Calculated properties

an O vacancy near the interface of HfO2/SiO2 on Si0.75Ge0.25(001) strained to Si, 2.6 Å into the amorphous SiO2 from interface 1, the upper (001) face of Si0.75Ge0.25 against SiO2, total charge 0, reaction: among the atoms of Si-Si + H2O, a step that breaks Si-H and O-H and forms Si-H and O-H | r2SCAN (remark: one path at one site in one model; a more direct path may be much lower; not checked against measurements) | E<sub>a</sub> (forward) 3.04 eV | reverse energy barrier 3.04 eV
K interstitial near the SiO<sub>2</sub>/Si<sub>3</sub>N<sub>4</sub> interface, 2.6 Å into the amorphous SiO2 from interface 2, bonded to 7 O at charge +1 | HISS (remark: one site in one model; shallow levels aren't counted) | stable charge state q for any E<sub>F</sub> in the a-Si<sub>3</sub>N<sub>4</sub> gap 1 e
luzonite-type Ga<sub>0.75</sub>Al<sub>0.25</sub>As, point defect Sc<sub>Ga</sub>, an ordered alloy | DD-RSH-CAM | only stable charge state 0.00 e
amorphous In-Ga-Zn oxide (In:Ga:Zn = 3:2:1), Ga atom (bonded to 4 O; 3.49 Å from the defect) at an O vacancy holding one H (charge +1; as H on metal; the missing O was bonded to 3 In; nearest metals In at 2.0 Å, In at 2.5 Å, In at 3.2 Å, In at 3.3 Å and Ga at 3.5 Å) | r2SCAN (remark: not checked against measurements; a learned potential made the glass; without the cell's charged background, about 0.2 eV higher per unit of positive charge; with the core hole its sign may differ) | Ga 1s binding energy shift without final-state effects, relative to the Ga average in the defect-free film 0.14 eV | defect-induced initial-state shift in the Ga 1s binding energy of the same atom 0.08 eV